Computed values

B3 beryllium telluride by r2SCAN0 -> low-frequency dielectric constant 7.8
monoclinic CaO5Te2 (P21/c, no. 14) by r2SCAN+D3 -> low-frequency dielectric constant 12.6 [lab value: CaO5Te2 (phase not stated): static permittivity = 19.3 (ceramic, at 10 GHz)]
tetragonal LB4 (I41cd, no. 110) by RPBE (remark: it relaxed far from the starting structure) -> low-frequency dielectric constant 5.6 [lab value: static permittivity = 9.5 (single crystal, (110)-cut <001>-propagation SAW substrate)]
alpha-germanium(II) selenide by BLYP (remark: it relaxed far from the starting structure) -> low-frequency dielectric constant 6.2
wurtzite ZnS (P63mc) by HSEsol -> low-frequency dielectric constant 8.0 [lab value: ZnS (cubic, F-43m): static permittivity = 8.2 (single crystal, free (constant stress))]
aluminium arsenide by DFT (PBEsol) -> low-frequency dielectric constant 11.5 [lab value: static permittivity = 10.1 (zincblende, 298 K)]
double perovskite strontium yttrium tantalate by B3LYP -> low-frequency dielectric constant 28.0 [lab value: Sr(Y0.5Ta0.5)O3 (alloy, perovskite): static permittivity = 28 (ceramic, microwave frequency)]
fluorite-type plumbous fluoride by DFT (PBE) -> low-frequency dielectric constant 35.6 [lab value: static permittivity = 29 (fluorite, single crystal, 298 K)]
spinel CoCr2O4 (Fd-3m) by PBEsol+U (remark: on the crystal relaxed again in that) -> low-frequency dielectric constant 11.0
green phase BaCuO5Tm2 by r2SCAN+rVV10, with HSE06's ε∞ -> low-frequency dielectric constant 15.9 [lab value: static permittivity = 12.8 (ceramic, microwave frequency)]
cubic Ba4NaO12Sb3 (Im-3m, no. 229) by r2SCANh -> low-frequency dielectric constant 22.3 [lab value: static permittivity = 14.8 (cubic, at 1 MHz)]
cubic YGG (Ia-3d, no. 230) by r2SCAN+rVV10 -> low-frequency dielectric constant 12.2 [lab value: static permittivity = 11.56 (ceramic, sintered at 1500 C)]